We ran DFT (r2SCAN) on Pd2NiSi3 (space group Pnma) and found that its modulus of rigidity is 73 GPa and its tensile modulus is 192 GPa.
When GaCoSc (space group Pnma) is calculated with DFT-PBEsol, the theoretical energy band gap is 0.00 eV.